Computed values

## Ga₂AlSb₃ (space group Imm2, #44), (100) surface, 6.6 Å thick film
HSEsol results
electron affinity (EA): 4.47 eV

## SnGeTe2 (space group R3m), (11-20) surface, 8.6 Å film
PBEsol results
electron affinity (EA): 4.07 eV

## CuNbO3 (space group R-3c), (11-20) surface, 10.3 Å film
PBEsol results
electron affinity (EA): 4.78 eV

## Y2ClF (space group R3m), (11-20) surface, 5.5 Å film
PBE results
electron affinity (EA): 2.66 eV

## Cd₂ZnTe₃ (space group P3m1, #156), (112̄0) surface, 6.7 Å thick film
PBE+D3(BJ) results
electron affinity (EA): 3.57 eV

## In₃AlAs₄ (space group Cm, #8), (010) surface, 4.2 Å thick film
revTPSS results
electron affinity (EA): 3.57 eV

## beta-GaS (space group P63/mmc), sheet, 1 layer
LDA results
electron affinity (EA): 4.00 eV

## InGaNAs (space group R3m, #160), (112̄0) surface, 3.7 Å thick film
r²SCAN results
electron affinity (EA): 3.90 eV

## SnPtS₄ (space group P2/m, #10), 2D sheet, 1L nanosheet
PBE results
electron affinity (EA): 4.88 eV

## Sc₅InN₆ (space group C2/m, #12), (100) surface, 9.5 Å thick film
PBE results
electron affinity (EA): 2.93 eV

## WMoS4 (space group Pmmn), sheet, 1 layer
PBE+D3(BJ) results
electron affinity (EA): 4.03 eV

## Na₂Au₂TeSe (space group Amm2, #38), (010) surface, 4.7 Å thick film
PBE results
electron affinity (EA): 3.11 eV